First-principles data

formula & case & method & result \\
\hline
gaseous SiCl2(NiPr2)⁺ & singlet, cation of: dichloro(diisopropylamido)silicon & ωB97X-D3(BJ) & Hirshfeld charge on the Si atom 0.58 e; Hirshfeld charge on each Cl atom 0.07 e; Hirshfeld charge on the diisopropylamido ligand 0.29 e \\
gaseous SiH3(hfac) & name: (hexafluoroacetylacetonato)silane & ωB97X-D3(BJ) & Hirshfeld charge on the Si atom 0.40 e; Hirshfeld charge on each lone H on the central Si -0.07 e; Hirshfeld charge on the hexafluoroacetylacetonato ligand -0.19 e \\
gaseous SiCl2(NMe2)2⁺ & doublet, cation of: dichlorobis(dimethylamino)silane & ωB97X-D3(BJ) & Hirshfeld charge on the Si atom 0.45 e; Hirshfeld charge on each Cl atom -0.01 e; Hirshfeld charge on each dimethylamido ligand 0.29 e; Hirshfeld spin population on the Si atom 0.01; Hirshfeld spin population on each Cl atom 0.00; Hirshfeld spin population on each dimethylamido ligand 0.50 \\
gaseous SiHF2Br⁻ & doublet, anion of: bromodifluorosilane & ωB97X-D3(BJ) & Hirshfeld charge on the Si atom 0.16 e; Hirshfeld charge on the H atom -0.12 e; least positive Hirshfeld charge on one F atom -0.30 e; most positive Hirshfeld charge on one F atom -0.26 e; Hirshfeld charge on the Br atom -0.48 e; Hirshfeld spin population on the Si atom 0.62 \\
gaseous Si(O)HMe⁻ & doublet, anion of: hydrido(methyl)oxosilicon & ωB97X-D3(BJ) & Hirshfeld charge on the Si atom 0.01 e; Hirshfeld charge on the O atom -0.62 e; Hirshfeld charge on the lone H on the central Si -0.15 e; Hirshfeld charge on the methyl ligand -0.24 e; Hirshfeld spin population on the Si atom 0.66; Hirshfeld spin population on the O atom 0.17 \\
gaseous SiMe3(NMe2)⁺ & doublet, cation of: (dimethylamino)trimethylsilane (DMATMS) & ωB97X-D3(BJ) & Hirshfeld charge on the Si atom 0.47 e; Hirshfeld charge on each methyl ligand 0.00 e; Hirshfeld charge on the dimethylamido ligand 0.54 e; Hirshfeld spin population on the Si atom 0.03; Hirshfeld spin population on each methyl ligand 0; Hirshfeld spin population on the dimethylamido ligand 0.92 \\
gaseous Si(OMe)3(OtBu)⁺ & doublet, cation of: (tert-butoxy)trimethoxysilane & ωB97X-D3(BJ) & Hirshfeld charge on the Si atom 0.60 e; Hirshfeld charge on each methoxo ligand -0.06 e; Hirshfeld charge on the tert-butoxo ligand 0.56 e; Hirshfeld spin population on the Si atom 0.02; lowest Hirshfeld spin population on one methoxo ligand 0.00; highest Hirshfeld spin population on one methoxo ligand 0.01 \\
gaseous SiF(OEt) & name: ethoxofluorosilicon & ωB97X-D3(BJ) & Hirshfeld charge on the Si atom 0.34 e; Hirshfeld charge on the F atom -0.22 e; Hirshfeld charge on the ethoxo ligand -0.13 e \\
gaseous SiF(NH2)3⁺ & doublet, cation of: triaminofluorosilane & ωB97X-D3(BJ) & Hirshfeld charge on the Si atom 0.63 e; Hirshfeld charge on the F atom -0.15 e; least positive Hirshfeld charge on one amido ligand 0.04 e; most positive Hirshfeld charge on one amido ligand 0.24 e; Hirshfeld spin population on the Si atom 0.02; Hirshfeld spin population on the F atom 0.00 \\
gaseous SiF3Cl⁺ & doublet, cation of: chlorotrifluorosilane & ωB97X-D3(BJ) & Hirshfeld charge on the Si atom 0.79 e; Hirshfeld charge on each F atom -0.10 e; Hirshfeld charge on the Cl atom 0.52 e; Hirshfeld spin population on the Si atom 0.03; Hirshfeld spin population on each F atom 0.00; Hirshfeld spin population on the Cl atom 0.95 \\
gaseous SiH2(NHtBu)⁺ & singlet, cation of: (tert-butylamido)dihydridosilicon & ωB97X-D3(BJ) & Hirshfeld charge on the Si atom 0.69 e; Hirshfeld charge on each lone H on the central Si 0.01 e; Hirshfeld charge on the tert-butylamido ligand 0.29 e \\
gaseous SiEt(NMe2)2⁺ & singlet, cation of: bis(dimethylamido)(ethyl)silicon & ωB97X-D3(BJ) & Hirshfeld charge on the Si atom 0.61 e; Hirshfeld charge on the ethyl ligand 0.10 e; Hirshfeld charge on each dimethylamido ligand 0.14 e \\
gaseous SiMe2(SMe) & name: (methanethiolato)dimethylsilicon & ωB97X-D3(BJ) & Hirshfeld charge on the Si atom 0.23 e; Hirshfeld charge on each methyl ligand -0.07 e; Hirshfeld charge on the methanethiolato ligand -0.09 e; Hirshfeld spin population on the Si atom 0.69; Hirshfeld spin population on each methyl ligand 0.07; Hirshfeld spin population on the methanethiolato ligand 0.14 \\
gaseous SiF4(NH3) & name: amminetetrafluorosilicon & ωB97X-D3(BJ) & Hirshfeld charge on the Si atom 0.55 e; least positive Hirshfeld charge on one F atom -0.24 e; most positive Hirshfeld charge on one F atom -0.21 e; Hirshfeld charge on the ammine ligand 0.32 e \\
gaseous SiH2(py)⁺ & doublet, cation of: dihydrido(pyridine)silicon & ωB97X-D3(BJ) & Hirshfeld charge on the Si atom 0.43 e; Hirshfeld charge on each lone H on the central Si -0.03 e; Hirshfeld charge on the pyridine ligand 0.63 e; Hirshfeld spin population on the Si atom 0.80; Hirshfeld spin population on each lone H on the central Si 0.06; Hirshfeld spin population on the pyridine ligand 0.10 \\
gaseous SiMe2F⁺ & singlet, cation of: fluorodimethylsilicon & ωB97X-D3(BJ) & Hirshfeld charge on the Si atom 0.82 e; Hirshfeld charge on each methyl ligand 0.15 e; Hirshfeld charge on the F atom -0.11 e \\
gaseous SiHBr2⁻ & singlet, anion of: dibromosilyl radical & ωB97X-D3(BJ) & Hirshfeld charge on the Si atom -0.14 e; Hirshfeld charge on the H atom -0.14 e; Hirshfeld charge on each Br atom -0.36 e \\
gaseous SiCl3(acac)⁻ & doublet, anion of: (acetylacetonato)trichlorosilane & ωB97X-D3(BJ) & Hirshfeld charge on the Si atom 0.39 e; least positive Hirshfeld charge on one Cl atom -0.32 e; most positive Hirshfeld charge on one Cl atom -0.23 e; Hirshfeld charge on the acetylacetonato ligand -0.61 e; Hirshfeld spin population on the Si atom 0.02; Hirshfeld spin population on each Cl atom 0.00 \\
gaseous SiEt⁻ & triplet, anion of: ethylsilicon & ωB97X-D3(BJ) & Hirshfeld charge on the Si atom -0.62 e; Hirshfeld charge on the ethyl ligand -0.38 e; Hirshfeld spin population on the Si atom 1.74; Hirshfeld spin population on the ethyl ligand 0.26 \\
gaseous Si(CF3)⁻ & triplet, anion of: (trifluoromethyl)silicon & ωB97X-D3(BJ) & Hirshfeld charge on the Si atom -0.54 e; Hirshfeld charge on the trifluoromethyl ligand -0.46 e; Hirshfeld spin population on the Si atom 1.77; Hirshfeld spin population on the trifluoromethyl ligand 0.23 \\
gaseous SiBr(NMe2)2⁻ & singlet, anion of: bromobis(dimethylamido)silicon & ωB97X-D3(BJ) & Hirshfeld charge on the Si atom 0.04 e; Hirshfeld charge on the Br atom -0.45 e; Hirshfeld charge on each dimethylamido ligand -0.30 e \\
gaseous SiH2(NMe3) & name: dihydrido(trimethylamine)silicon & ωB97X-D3(BJ) & Hirshfeld charge on the Si atom -0.09 e; Hirshfeld charge on each lone H on the central Si -0.13 e; Hirshfeld charge on the trimethylamine ligand 0.35 e \\
gaseous SiCl3(NCO)⁺ & doublet, cation of: trichloro(isocyanato)silane & ωB97X-D3(BJ) & Hirshfeld charge on the Si atom 0.47 e; least positive Hirshfeld charge on one Cl atom 0.04 e; most positive Hirshfeld charge on one Cl atom 0.13 e; Hirshfeld charge on the isocyanato ligand 0.32 e; Hirshfeld spin population on the Si atom 0.01; lowest Hirshfeld spin population on one Cl atom 0.00 \\
gaseous Si(vinyl)2⁺ & doublet, cation of: divinylsilicon & ωB97X-D3(BJ) & Hirshfeld charge on the Si atom 0.64 e; Hirshfeld charge on each vinyl ligand 0.18 e; Hirshfeld spin population on the Si atom 0.75; Hirshfeld spin population on each vinyl ligand 0.12 \\
gaseous SiMe2(NMe2)⁺ & singlet, cation of: (dimethylamido)dimethylsilicon & ωB97X-D3(BJ) & Hirshfeld charge on the Si atom 0.65 e; Hirshfeld charge on each methyl ligand 0.08 e; Hirshfeld charge on the dimethylamido ligand 0.19 e \\
gaseous SiH3(NHMe) & name: (methylamino)silane & ωB97X-D3(BJ) & Hirshfeld charge on the Si atom 0.34 e; Hirshfeld charge on each lone H on the central Si -0.08 e; Hirshfeld charge on the methylamido ligand -0.09 e \\
gaseous SiFBr⁺ & doublet, cation of: bromofluorosilylene & ωB97X-D3(BJ) & Hirshfeld charge on the Si atom 0.82 e; Hirshfeld charge on the F atom -0.08 e; Hirshfeld charge on the Br atom 0.26 e; Hirshfeld spin population on the Si atom 0.69; Hirshfeld spin population on the F atom 0.08; Hirshfeld spin population on the Br atom 0.23 \\
gaseous SiMe3(O2CH)⁺ & doublet, cation of: (formato)trimethylsilane & ωB97X-D3(BJ) & Hirshfeld charge on the Si atom 0.53 e; least positive Hirshfeld charge on one methyl ligand 0.05 e; most positive Hirshfeld charge on one methyl ligand 0.24 e; Hirshfeld charge on the formato ligand 0.12 e; Hirshfeld spin population on the Si atom 0.13; lowest Hirshfeld spin population on one methyl ligand 0.05 \\
gaseous SiH2(PH3)⁺ & doublet, cation of: dihydrido(phosphine)silicon & ωB97X-D3(BJ) & Hirshfeld charge on the Si atom 0.40 e; Hirshfeld charge on each lone H on the central Si -0.01 e; Hirshfeld charge on the phosphine ligand 0.61 e; Hirshfeld spin population on the Si atom 0.79; Hirshfeld spin population on each lone H on the central Si 0.04; Hirshfeld spin population on the phosphine ligand 0.12 \\
gaseous SiF3(O2CH) & name: trifluoro(formato)silane & ωB97X-D3(BJ) & Hirshfeld charge on the Si atom 0.67 e; Hirshfeld charge on each F atom -0.17 e; Hirshfeld charge on the formato ligand -0.15 e \\
gaseous SiCl2(C2H4)⁻ & doublet, rearranged, anion of: dichloro(ethylene)silicon & ωB97X-D3(BJ) & Hirshfeld charge on the Si atom -0.05 e; least positive Hirshfeld charge on one Cl atom -0.33 e; most positive Hirshfeld charge on one Cl atom -0.31 e; Hirshfeld spin population on the Si atom 0.10; Hirshfeld spin population on each Cl atom 0.01 \\
gaseous SiMe2(NCO)⁺ & singlet, cation of: (isocyanato)dimethylsilicon & ωB97X-D3(BJ) & Hirshfeld charge on the Si atom 0.75 e; Hirshfeld charge on each methyl ligand 0.12 e; Hirshfeld charge on the isocyanato ligand 0.02 e \\